* single NO molecule on a free-standing nanoporous h-BN monolayer (one N and its three nearest neighbours removed, 6 pore-edge atoms substituted by O): r²SCAN+rVV10 zero-point correction to the energy relative to the free gas (at the transition state for passing through) 0.060 eV